Compound & Space group & System & Theory & Remark & Result \\
\hline
wadsleyite (Mg$_2$SiO$_4$) & - & excess electron self-trapped as a small polaron & r2SCAN & no self-trapped carrier was found & trapping energy 0.00 eV \\
Ba3As14 & P21/c & self-trapped hole & r2SCAN+rVV10 & no self-trapped carrier was found & trapping energy 0.00 eV \\
orthorhombic ordered Mg$_{0.5}$Zn$_{0.5}$Se & Pmn2$_1$, orthorhombic & excess electron self-trapped as a small polaron & r2SCAN+rVV10 & no self-trapped carrier was found & trapping energy 0.00 eV \\
trigonal YAlTeO$_6$ & P-31c, trigonal & excess electron self-trapped as a small polaron & r2SCAN & - & trapping energy 1.05 eV; level below conduction band 2.61 eV; distortion energy 1.56 eV; hopping barrier 0.62 eV \\
cotunnite-type CaH2 & Pnma & self-trapped hole & r2SCAN & - & trapping energy 0.31 eV; level above valence band 2.81 eV; distortion energy 2.50 eV \\
YMgAlSe4 & Imma & self-trapped electron & r2SCAN+rVV10 & no self-trapped carrier was found & trapping energy 0.00 eV \\
rhombohedral BaTiF$_6$ & R-3m, rhombohedral & excess electron self-trapped as a small polaron & r2SCAN & - & trapping energy 1.36 eV; level below conduction band 2.82 eV; distortion energy 1.46 eV; hopping barrier 0.46 eV \\
tetragonal Mg$_2$NF & I4$_1$/amd, tetragonal & self-trapped hole polaron & r2SCAN & - & trapping energy 0.33 eV; level above valence band 1.25 eV; distortion energy 0.92 eV; hopping barrier 0.04 eV \\
rhombohedral Ag$_2$Ta$_4$O$_{11}$ & R-3c, rhombohedral & self-trapped hole polaron & r2SCAN & - & trapping energy 0.73 eV; level above valence band 1.73 eV; distortion energy 1.00 eV; hopping barrier 0.27 eV \\
monoclinic Ga$_4$TiO$_8$ & C2/m, monoclinic & self-trapped hole polaron & r2SCAN & - & trapping energy 0.85 eV; level above valence band 2.10 eV; distortion energy 1.25 eV; hopping barrier 0.34 eV \\
YSbS3 & P21/m & self-trapped electron & r2SCAN+rVV10 & no self-trapped carrier was found & trapping energy 0.00 eV \\
antifluorite K2PtCl6 & Fm-3m & self-trapped electron & r2SCAN+rVV10 & - & trapping energy 0.26 eV; level below conduction band 1.20 eV; distortion energy 0.94 eV \\